1. trigonal Ni<sub>2</sub>Ga<sub>3</sub> [P-3m1]: DFT-PBE bulk modulus B 123 GPa
2. tetragonal PbPd<sub>2</sub>O<sub>4</sub> [I4<sub>1</sub>/a]: DFT-PBE bulk modulus B 100 GPa
3. hexagonal U<sub>5</sub>Si<sub>3</sub>C [P6<sub>3</sub>/mcm]: DFT-r2SCAN mass per unit volume 11.68 g cm⁻³, E<sub>coh</sub> 5.77 eV/atom, density of states at the Fermi level 1.47 per eV per atom
4. trigonal BiTeBr (bismuth tellurobromide) [P3m1]: r²SCAN+D4 computed isolated monolayer bandgap 1.97 eV
5. orthorhombic ZrSnS<sub>3</sub> [Pnma]: DFT-r2SCAN mass per unit volume 4.07 g cm⁻³, E<sub>coh</sub> 4.85 eV/atom; vs measured: density 4.302 g/cm³ (orthorhombic, calculated from X-ray cell)
6. trigonal Ba<sub>2</sub>CoPtO<sub>6</sub> [P-3m1], double counting: following, kelvin: 600: PBEsol+DMFT at 600 K, paramagnetic paramagnetic bandgap E<sub>g</sub> calculated with DMFT 0.3 eV, largest long-lived local moment of the paramagnet along a single axis from dynamical mean-field theory 1.0 μB, maximum root-mean-square z component of the instantaneous local moment in DMFT 1.55 μB
7. beta-platinum(II) iodide, ISPIN = 1: r²SCAN+rVV10 mass per unit volume 7.68 g cm⁻³, E<sub>coh</sub> 3.18 eV/atom; vs measured: PtI2 (P21/c): density 7.65 g/cm³; PtI2 (phase not stated): cohesive energy 2.87 eV per atom (heats of formation)
8. tetragonal Li<sub>4</sub>AgI<sub>5</sub> [I4/m]: HSEsol total magnetic moment per atom 0.0 μ_B/atom